Simulation summary

ordered Mg0.4Cd0.6S0.6Te0.4 (space group R3m, rhombohedral), +0.8% uniaxial strain along [11-20] | HSE06 | calculated smallest direct gap: 1.020 eV | energy relative to the unstrained cell: 0.270 meV/atom | uniaxial stress, positive in tension: 0.382 GPa
Br2 H2 O2 Pb1 Sr1 (space group Cm, monoclinic) | rMS-RPBEl | hole mass (harmonic mean over directions): 2.134 m_e
Ag1 Cu1 In4 (space group P4/mmm, tetragonal) | LDA (VWN) | density of states within about 0.2 eV of the Fermi level: 0.360 states/eV per atom
ordered Sc0.25In0.25Al0.5N (space group P-4m2, tetragonal) | BLYP | hole mass (harmonic mean over directions): 1.042 m_e
Na2CoSnO4 (space group P2/m) | HSE06 | mean distance from Na to its 6 nearest neighbours: 2.407 Å
L12 ZnPt3 | r2SCAN+rVV10 (remark: doubtful) | density of states within about 0.2 eV of the Fermi level: 0.886 states/eV per atom | mean Fermi velocity: 4.194 10⁵ m/s
B2 CoGa, +6.75% shear strain between [001] and [110] | HSE06 | lowest optical phonon at the zone centre (negative if imaginary): 199.0 cm⁻¹
ordered Cd0.4Zn0.6O (space group Cm, monoclinic) | evGW@r2SCAN | calculated smallest direct gap: 1.567 eV; vs measured: Cd0.4Zn0.6O (alloy, wurtzite, P63mc): optical gap = 2.95 eV (direct, electrodeposited polycrystalline film, optical transmission)
Zr2GaC (space group R3m) | PET-MAD-S 1.6 (machine-learned potential) | lowest optical phonon at the zone centre (negative if imaginary): 99.68 cm⁻¹
β-lithium antimonide | r2SCAN | lattice constant a: 6.537 Å | density: 3.391 g/cm³ | mean distance to the nearest neighbour: 2.830 Å | mean distance from Sb to its 8 nearest neighbours: 2.830 Å; vs measured: a = 6.572 Å (β, BiF3 type), density = 3.29 g/cm³ (β)
YLuV2O8 (space group I-4) | TASK | hole mass (harmonic mean over directions): 2.328 m_e
Pt6 Sc4 Ti1 V1 (space group C2/m, monoclinic) | PBEsol | volume: 16.4 Å³/atom